Computed values

* CuS (P42/mmc), at 5 GPa: PBE change in volume -6.002 %
* Cu3 In2 Pd1 Sn2 (Pm): PET-OMat-S (machine-learned potential) volume 19.2 Å³/atom
* Al1 N8 Sc1 Y6 (C2/m), +0.5% (001) biaxial strain: PBEsol volume 13.3 Å³/atom
* wurtzite BP (P63mc), +1% biaxial strain in the (0001) plane, other dimensions held: GFN1-xTB (tight binding) lowest optical phonon at the zone centre (negative if imaginary) 191.8 cm⁻¹
* Ga2TeSe (P3m1): rev-vdW-DF2 (remark: doubtful: the gap is so narrow that the bands may be inverted) mean electron effective mass 0.06 m_e
* B2 CoFe, -1% (001) biaxial strain: EAM (force field) energy relative to the unstrained cell 0.918 meV/atom, mean in-plane stress, positive in tension -1.274 GPa
* Co3PdSi4 (R3): MACE-MPA-0 (machine-learned potential) elastic constant C44 84.64 GPa, Poisson's ratio (Hill average) 0.322, longitudinal speed of sound in a polycrystal 6.947 km/s, transverse speed of sound in a polycrystal 3.558 km/s, elastic Debye temperature 525.2 K
* Y3TiO6 (P-62m): PBEsol net magnetic moment 0.08 μB/atom
* As1 Mn2 P1 (Pmc2₁), (001) biaxial strain, ε_∥ = +1.5%, ε_⊥ = 0: SevenNet-0 (machine-learned potential) energy relative to the unstrained cell 4.494 meV/atom, mean in-plane stress, positive in tension 3.520 GPa
* InGa2AlAs4 (Cm), +1.5% uniaxial strain along [001]: LDA mean electron effective mass 0.03 m_e
* CrTaNb4N6 (P3m1): LDA (remark: doubtful: it includes the strain energy of another functional's geometry) formation energy -1.38 eV/atom
* Bi2 Sb1 Sc1 Se2 Te4, isolated sheet, ε_biax = +6% in plane: HSE06 calculated smallest direct gap 1.415 eV
* Mo3ReS8 (P-6m2), at 1.5 GPa: PBE+D3(BJ) volume 16.7 Å³/atom
* RuCoNi2 (R-3m), on the lattice of FeCoNi2: PBE net magnetic moment 0.60 μB/atom
* Ni1 Pd1 Pt2 Si4 (Pm), at p = 8 GPa: PBEsol volume 13.6 Å³/atom
* thortveitite-type Mn₂P₂O₇, -0.5% (100) biaxial strain: LDA net magnetic moment 0.91 μB/atom
* C2 Mo1 Ta1 (R3̄m), at p = 9 GPa: SCAN density of states within about 0.2 eV of the Fermi level 0.413 states/eV per atom, mean Fermi velocity 6.125 10⁵ m/s
* Co2 Fe2 Ni1 Pt1 (Amm2), -1.2% (010) biaxial strain: PBEsol longest distance from Fe to its first shell of neighbours 2.577 Å, strain normal to the (010) plane 1.407 %
* Au1 In2 Sb1 Sn2 (R3m), +2.4% (0001) biaxial strain: PET-MAD-S 1.6 (machine-learned potential) volume 28.1 Å³/atom
* Co2 Fe3 Ni1 (P4/mmm): r2SCAN net magnetic moment 2.18 μB/atom
* In1 N2 Sc1 (R3̄m), (0001) biaxial strain, ε_∥ = -3.6%, ε_⊥ = 0: PBEsol energy relative to the unstrained cell 53.63 meV/atom, mean in-plane stress, positive in tension -21.42 GPa
* Ba1 O6 Sr1 Ti2 (P4mm), -1% (110) biaxial strain: PBEsol energy relative to the unstrained cell 2.488 meV/atom, mean in-plane stress, positive in tension -3.150 GPa
* cubic SrTiO3 (Pm-3m), +2.4% biaxial strain in the (110) plane: rigid-ion Morse (force field) lowest optical phonon at the zone centre (negative if imaginary) 142.7 cm⁻¹
* Au1 Ni3 Sn4 (Pmma): PET-OMat-S (machine-learned potential) shear modulus (Hill average) 32.52 GPa, Young's modulus (Hill average) 87.95 GPa, Poisson's ratio (Hill average) 0.352, longitudinal speed of sound in a polycrystal 3.917 km/s, transverse speed of sound in a polycrystal 1.870 km/s, elastic Debye temperature 234.9 K
* Ba3 O9 Ta1 Ti2 (P4/mmm): PBE formation energy -3.05 eV/atom
* As1 Bi1 Ga2 (P4̄m2), at p = 1 GPa: LDA calculated band gap 0.00 eV
* fcc Pd: r2SCAN bulk modulus 185 GPa; vs experiment: bulk modulus = 187 GPa (fcc)
* Ga2 In1 Lu1 O6 (P3̄m1), at the lattice parameters of ScInGa₂O₆: PBEsol (remark: doubtful) calculated smallest direct gap 2.420 eV
* As1 F1 Pt1 (P3m1), at p = 2 GPa: rev-vdW-DF2 volume 16.2 Å³/atom
* Mg2SnGeO6 (R3): PBE lattice constant a 5.180 Å, lattice constant c 14.02 Å, density 5.137 g/cm³, mean distance to the nearest neighbour 1.978 Å, shortest distance from Mg to its first shell of neighbours 2.035 Å, longest distance from Mg to its first shell of neighbours 2.242 Å
* Ga3 S1 Se1 Te1, isolated sheet, ε_biax = +0.75% in plane: r2SCAN mean distance to the nearest neighbour 2.438 Å, height between the outermost atoms 5.178 Å, shortest distance from Te to its first shell of neighbours 2.635 Å, longest distance from Te to its first shell of neighbours 2.675 Å
* N2 V1 W1 (Imm2), -2% strain applied along the [100] axis: r²SCAN+rVV10 calculated band gap 0.00 eV